Calculated properties

compound  case  method  remark  relative energy vs. surface N [eV]
subsurface interstitial N under the Si-terminated MnP-type RhSi(011) surface  axes b < a < c, the most weakly bound atom of an adsorbed layer of 5.1 N atoms/nm² (4 per cell), with the others left on the surface, most stable site up to 2.15 Å deep  rev-vdW-DF2  this method missed its lab check on pure metals; reference state: metastable, as a structure with another adatom moved lies lower  0.48
subsurface interstitial N under the Si-terminated IrSi(011) surface  axes b < a < c, the most weakly bound atom of an adsorbed layer of 5.1 N atoms/nm² (4 per cell), with the others left on the surface, most stable site up to 2.15 Å deep  BEEF-vdW on rescaled rev-vdW-DF2 geometries  the same calculation in rev-vdW-DF2 missed its lab check on pure metals; the layer reconstructs the surface, and other reconstructions may be lower; a whole plane shifted sideways, so it may depend on the slab's size; metastable, as a structure with another adatom moved lies lower; reference state: metastable, as a structure with two adatoms bonded lies lower  1.18
subsurface interstitial N under the Sc-terminated ScSi(010) surface  axes c < a < b, the most weakly bound atom of an adsorbed layer of 10.3 N atoms/nm² (6 per cell), with the others left on the surface, most stable site 2.15 to 4.3 Å deep  BEEF-vdW on rescaled rev-vdW-DF2 geometries  the same calculation in rev-vdW-DF2 missed its lab check on pure metals; a host atom moved far off its site  0.41